Calculated properties

[HSE06//r2SCAN+rVV10] pristine m-HfO2(-111) after substitution of S for 1.5 O/nm², reaction O(surface) + H2S(g) → S(surface) + H2O(g), A = 1.31 nm² per surface cell (remark: not checked against measurements): mean reaction energy (from zero up to this coverage) = -0.43 eV, mean reaction energy (from 0.8 per nm² up to this coverage) = -0.36 eV
[RPBE//r2SCAN+rVV10] 2×1-reconstructed Si(001), otherwise Cl-terminated, reaction PH2C(CH3)3(g) → PHC(CH3)3* + H* (dissociative adsorption) at the two atoms of one dimer (bare Si and bare Si), lateral cell area of 2.36 nm² (remark: r2SCAN+rVV10 missed its lab check on barriers): activation barrier (from the adsorbed state) = 0.82 eV, transition-state energy (relative to the separated reactants) = -0.07 eV, reverse barrier = 1.00 eV